Simulation summary

h-BN monolayer (free-standing) with a four-atom hole from one N and its three neighbours, 6 rim atoms swapped for O, plus one Se atom by r2SCAN+rVV10 (remark: not checked against measurements; roughly relaxed, and needn't be a minimum or a saddle) → E_rel at the neck of the widest channel, free-atom reference 1.11 eV
one Cl atom on free-standing monolayer h-BN with a four-atom hole (one B and its three neighbours) by HSE06-D3(BJ) on r2SCAN+rVV10 geometries (remark: r2SCAN+rVV10 missed the one such barrier measured; bonds of the sheet break open; partly strain, at r2SCAN+rVV10's lattice constant) → energy at the permeation saddle point (free-atom limit taken as zero) -1.41 eV, saddle-point energy for passage through the sheet, referenced to ½ Cl2 -0.09 eV, energy relative to an adatom on the pristine sheet, at the transition state for passing through -0.91 eV
one Cs atom on unsupported 1T-PtSe2 monolayer with one missing Pt atom by HSE06+rVV10 on r2SCAN+rVV10 geometries (remark: the same calculation in r2SCAN+rVV10 missed its lab check) → ΔE_TS for atom permeation, referenced to the gas-phase atom -0.68 eV, transition-state energy for passing through the sheet, relative to an adatom on the pristine sheet 1.46 eV
one Br atom on a suspended h-BN monolayer with a V_B whose 3 rim atoms are O-substituted by r2SCAN+rVV10 (remark: r2SCAN+rVV10 missed the one such barrier measured; bonds of the sheet break open) → energy at the permeation saddle point (free-atom limit taken as zero) 4.37 eV, saddle-point energy for passage through the sheet, referenced to ½ Br2 5.52 eV, energy relative to an adatom on the pristine sheet, at the transition state for passing through 4.89 eV
individual F atom on a defect-free, free-standing trigonal prismatic (1H) WSe2 monolayer by r2SCAN+rVV10 (remark: r2SCAN+rVV10 missed the one such barrier measured) → energy at the permeation saddle point (free-atom limit taken as zero) 1.55 eV, saddle-point energy for passage through the sheet, referenced to ½ F2 2.40 eV
one C atom on free-standing graphene with a divacancy rebuilt as three pentagons and three heptagons by rev-vdW-DF2 on r2SCAN+rVV10 geometries (remark: r2SCAN+rVV10 missed the one such barrier measured; bonds of the sheet break open; may not be converged; changing places with one of the sheet's atoms may be far easier; partly strain, at r2SCAN+rVV10's lattice constant) → energy at the permeation saddle point (free-atom limit taken as zero) -3.83 eV, energy relative to an adatom on the pristine sheet, at the transition state for passing through -2.49 eV
single Nb atom on freestanding 1T-SnS2 monolayer with two S vacancies at nearest sites on opposite faces by HSE06+rVV10 on r2SCAN+rVV10 geometries (remark: the same calculation in r2SCAN+rVV10 missed its lab check) → ΔE_TS for atom permeation, referenced to the gas-phase atom -5.00 eV, transition-state energy for passing through the sheet, relative to an adatom on the pristine sheet 0.37 eV
one F atom on free-standing graphene with a four-atom hole (one C and its three neighbours) whose 6 rim atoms each carry one H by HSE06-D3(BJ) on r2SCAN+rVV10 geometries (remark: r2SCAN+rVV10 missed the one such barrier measured; partly strain, at r2SCAN+rVV10's lattice constant) → energy at the permeation saddle point (free-atom limit taken as zero) -1.98 eV, saddle-point energy for passage through the sheet, referenced to ½ F2 -1.23 eV, energy relative to an adatom on the pristine sheet, at the transition state for passing through -0.74 eV
individual Nb atom on a free-standing 1H-MoSe2 monolayer in which O occupies one Se site of the upper Se plane by HSE06+rVV10 on r2SCAN+rVV10 geometries (remark: the same calculation in r2SCAN+rVV10 missed its lab check; the highest hop lies on one face, not in the crossing) → ΔE_TS for atom permeation, referenced to the gas-phase atom -1.87 eV, transition-state energy for passing through the sheet, relative to an adatom on the pristine sheet 0.40 eV
individual B atom on a defect-free, free-standing trigonal prismatic (1H) WSe2 monolayer by r2SCAN+rVV10 (remark: r2SCAN+rVV10 missed the one such barrier measured; bonds of the sheet break open; the top is no saddle, but the path's highest minimum) → energy at the permeation saddle point (free-atom limit taken as zero) -2.05 eV
one Br atom on free-standing graphene with a Stone-Wales defect by HSE06-D3(BJ) on r2SCAN+rVV10 geometries (remark: r2SCAN+rVV10 missed the one such barrier measured; bonds of the sheet break open; partly strain, at r2SCAN+rVV10's lattice constant) → energy at the permeation saddle point (free-atom limit taken as zero) 6.76 eV, saddle-point energy for passage through the sheet, referenced to ½ Br2 7.92 eV, energy relative to an adatom on the pristine sheet, at the transition state for passing through 7.35 eV
one Si atom on free-standing monolayer 1H-MoS2 lacking two S atoms, one from each face and as near each other as possible by RPBE-D3(0) on r2SCAN+rVV10 geometries (remark: r2SCAN+rVV10 missed the one such barrier measured; bonds of the sheet break open; partly strain, at r2SCAN+rVV10's lattice constant) → energy at the permeation saddle point (free-atom limit taken as zero) -1.26 eV